Computed values

Formula; Space group; Case; Theory; Remark; Result
trigonal HfTiSe2Te2; P3m1; -1.5% (0001) biaxial strain; PBE+D3(BJ); -; "electronic DOS in a window of about ±0.2 eV centered on the Fermi energy 0.368 states/eV per atom; total energy per atom referenced to zero strain 4.262 meV/atom; average in-plane stress (tensile positive) -1.679 GPa"
rhombohedral Ca3Mg3Gd2; R-3m; -1.2% (0001) biaxial strain; DFT (PBEsol); doubtful; "electronic DOS in a window of about ±0.2 eV centered on the Fermi energy 1.509 states/eV per atom; spin polarisation near the Fermi level -26.35 %"